DFT results

Formula & Space group & Method & Bulk modulus B [GPa] \\
\hline
Mo$_3$CrC$_4$ & P-6m2, no. 187 & r2SCAN & 356 \\